First-principles data

When a free-standing (101) film of 2 cation layers cut from polar orthorhombic (Pmn21) HfO2 (indexed on a 3.4 × 5.1 × 3.8 Å cell, bare, faces named by its polarization as cut) is calculated with r2SCAN+rVV10 (remark: not checked against measurements; the film left that phase as it relaxed, and what it became depends on the search), the surface excess energy per unit area relative to the parent crystal, averaged over both sides is 1.621 J/m^2, the excess energy over the monoclinic bulk crystal (space group P21/c) is 1431.6 meV per cation and the vacuum level step across the film (positive-polarization side minus negative-polarization side) is 0.00 eV.
We ran r2SCAN on r2SCAN+rVV10 geometries on a free-standing (100) film of 2 cation layers cut from non-polar orthorhombic (Pbcn) ZrO2 (indexed on a 5.0 × 5.6 × 5.2 Å cell, bare) (remark: not checked against measurements; the Pbcn crystal isn't quite a minimum; the film left that phase as it relaxed, and what it became depends on the search) and found that its surface excess energy per unit area relative to the parent crystal, averaged over both sides is 1.237 J/m^2, its excess energy over the monoclinic bulk crystal (space group P21/c) is 1249.0 meV per cation and its abs(E_vac(top face) − E_vac(bottom face)) is 0.00 eV.
We ran LDA on r2SCAN+rVV10 geometries on a vacuum-separated Hf0.5Zr0.5O2 (001) slab containing 6 cation planes and constructed from the non-centrosymmetric orthorhombic structure (space group Pca2_1) (polar c axis, alternating Hf and Zr planes, 1 O per 26 Å² cell on each surface replaced by 2 Cl apiece, surfaces labeled by the as-cut polarization) (remark: not checked against measurements; the film left that phase as it relaxed, and what it became depends on the search) and found that its surface excess energy per unit area, averaged over the top and bottom surfaces and referenced to the crystal and free HCl and H2O at 0 K is 0.958 J/m^2, its relative energy ΔE with the bulk m-phase (P21/c) and isolated HCl and H2O at 0 K as reference states is 307.3 meV per cation and its vacuum level step across the film (positive-polarization side minus negative-polarization side) is -0.06 eV.
We ran PBEsol on r2SCAN+rVV10 geometries on a free-standing (0001) film of 2 cation layers cut from wurtzite (P63mc) GaN (2×2 cell, with 1 × (N³⁻ added on the positive face and N³⁻ taken off on the negative face) per 35 Å² cell, faces named by its polarization as cut) (remark: not checked against measurements; the film left that phase as it relaxed, and what it became depends on the search; the phase may yet survive in DFT) and found that its surface excess energy per unit area relative to the parent crystal, averaged over both sides is 2.245 J/m^2, its total energy minus that of bulk wurtzite (B4, P63mc) is 1230.6 meV per cation and its vacuum level step across the film (positive-polarization side minus negative-polarization side) is -0.35 eV.
When a substrate-free film with 4 layers of cations cut parallel to (-201) from a theta-phase Al2O3 crystal (C2/m) (Miller indices referred to a 11.8 × 2.9 × 5.6 Å cell, clean surface) is calculated with HSE06 on r2SCAN+rVV10 geometries (remark: not checked against measurements; the film left that phase as it relaxed, and what it became depends on the search), the surface excess energy per unit area relative to the parent crystal, averaged over both sides is 1.291 J/m^2, the energy relative to the bulk α (corundum, R-3c) phase is 458.8 meV per cation and the abs(E_vac(top face) − E_vac(bottom face)) is 0.00 eV.